First-principles data

formula & system & theory & remark & result \\
\hline
intermediate (IM) on the aqueous-phase pathway for Ga–O bond breaking by H$_3$PO$_4$ in the GaCl$_2$(H$_2$O)-OGa(OH)$_2$(H$_2$O) cluster model of Ga$_2$O$_3$ & 3 further explicit waters, etchant at 1 mol/L, a path on which the metal first binds the new group; at this point: with the bond whole and a new group other than water on the metal & ωB97M-V/SMD//B3LYP-D4 & a structure keeps a stray imaginary mode & bond order (Wiberg) of the Ga–O linkage to the departing fragment 0.52; central Ga atomic charge (IAO) 1.08 e; net atomic charge of the leaving O from IAO population analysis -0.83 e \\
intermediate (IM) on the aqueous-phase pathway for Ga–O bond breaking by HF in the GaCl$_2$(H$_2$O)-OGa(OH)$_2$(H$_2$O) cluster model of Ga$_2$O$_3$ & 3 further explicit waters, etchant at 1 mol/L, a path on which the metal first binds the new group; at this point: with the bond whole and a new group other than water on the metal & ωB97M-V/SMD//B3LYP-D4 & - & bond order (Wiberg) of the Ga–O linkage to the departing fragment 0.52; central Ga atomic charge (IAO) 1.12 e; net atomic charge of the leaving O from IAO population analysis -0.84 e; Ga-F Wiberg bond order (new bond) 0.53 \\